Calculated properties

Task: estimate the LDA result for Ba3AsCl3 (Pm-3m).
Answer: computed smallest direct gap 0.611 eV